Simulation summary

monoclinic FeSbS [P2_1/c]
functional: PET-OMAD-S (machine-learned potential)
bulk modulus: 132 GPa

WVC2 [P31m]
functional: PET-OMat-S (machine-learned potential)
bulk modulus: 289 GPa

K4OBrI [I4mm]
functional: MACE-MPA-0 (machine-learned potential)
bulk modulus: 14 GPa

orthorhombic ordered Si0.5Ge0.5 [Pmma]
functional: PET-OMAD-S (machine-learned potential)
bulk modulus: 76 GPa

half-Heusler NbIrGe [F-43m]
functional: MACE-MPA-0 (machine-learned potential)
bulk modulus: 182 GPa

trigonal ordered Cd0.375Hg0.25Zn0.375S [P3m1]
functional: Stillinger-Weber (force field)
bulk modulus: 78 GPa

tetragonal Sc2FeCuCo4C2 [I4/mmm]
functional: DFT-r2SCAN
bulk modulus: 216 GPa

orthorhombic TaAu [Pmmn]
functional: DFT (LDA)
bulk modulus: 230 GPa

tetragonal Ti5Rh [P4/mmm]
functional: PET-OMAD-S (machine-learned potential)
bulk modulus: 118 GPa

monoclinic ordered InP0.5As0.5 [P2_1/m]
functional: GFN1-xTB (tight binding)
bulk modulus: 26 GPa

tetragonal CoPtSi4 [P4/mmm]
functional: DFT-r2SCAN
bulk modulus: 180 GPa

trigonal Lu5YO9 [P31m]
functional: DFT-PBEsol
bulk modulus: 161 GPa